AgAu2In [Cmc2_1] by rev-vdW-DF2 -> density of states N(E) averaged over approximately EF ± 0.2 eV 0.294 states/eV per atom
La2PdCuSi4 [Amm2] by HSE06 -> density of states N(E) averaged over approximately EF ± 0.2 eV 0.212 states/eV per atom
FeCoPt [Pnma] by PET-OMat-S (machine-learned potential) -> wavenumber of the lowest-lying optical phonon at the Brillouin zone centre (negative if imaginary) 86.43 cm⁻¹
MgVF6 [R-3] by GAM (remark: doubtful: it includes the strain energy of another functional's geometry) -> formation energy from the elements -3.03 eV per atom
HfAgSi2 [P4/nmm], on the lattice of HfCuSi2 by r2SCAN -> density of states N(E) averaged over approximately EF ± 0.2 eV 0.329 states/eV per atom, G_Hill 101.0 GPa, modulus of elasticity (Hill average) 257.9 GPa, C11 311.6 GPa, C12 185.8 GPa, C13 126.7 GPa
IrPtAg2Al4 [P4mm] by LDA -> density of states N(E) averaged over approximately EF ± 0.2 eV 0.317 states/eV per atom
TiTa4Fe5 [P4/mmm], -1.2% (001) biaxial strain by PBEsol (remark: doubtful) -> magnetic moment per atom 0.35 μB per atom
Zn2SnSSe2 [Imm2] by r2SCAN -> formation energy from the elements -0.47 eV per atom
RuNi3Al4 [P4/mmm] by MACE-MPA-0 (machine-learned potential) -> G_Hill 82.27 GPa, modulus of elasticity (Hill average) 213.9 GPa, C11 310.0 GPa, C12 77.61 GPa, C13 146.5 GPa, C33 242.6 GPa
CoNi5Cu4 [P4/mmm] by r2SCAN (remark: doubtful) -> near-EF spin polarization -51.72 %
Y3Lu3Ta2O14 [C2] by HSE06 -> calculated Eg (direct) 5.251 eV
CaAl2As2 [R-3m] by PBEsol -> formation energy from the elements -0.66 eV per atom